Computed values

Compound & Symmetry & Case & Theory & Remark & Result \\
\hline
3C-SiC & F-43m & vacancy of C next to a vacancy of Si, 3C polytype, charge +1, spin 3/2, about C3v symmetry, nucleus: C with 4 Si at 1.88 to 1.89 Å, 2.92 Å from the atom with the most spin, mean of 6 alike & HSE06 & a state with opposed spins is lower; not HSE06's ground state & A$_{iso}$(¹³C) 5.90 MHz; axial component b of the carbon-13 hyperfine tensor (A∥ = a + 2b) 1.56 MHz; spin density integrated over the atom's Voronoi cell 0.042 electrons; N$_{s}$↑ − N$_{s}$↓ in the atom's PAW sphere 0.003 electrons; p contribution to the site's PAW-sphere spin magnetisation 0.023 electrons \\
cubic carbon (C) & Fd-3m, cubic & $\mathrm{C_{i}}$–$\mathrm{C_{i}}$, charge +1, spin 1/2, about C2h symmetry, nucleus: C with 4 C at 1.55 to 1.65 Å, 2.4 Å from the atom with the most spin, mean of 2 alike & DD-PBE0 on HSE06 geometries & - & A$_{iso}$(¹³C) 39.7 MHz; axial component b of the carbon-13 hyperfine tensor (A∥ = a + 2b) 1.38 MHz; spin density integrated over the atom's Voronoi cell 0.015 electrons \\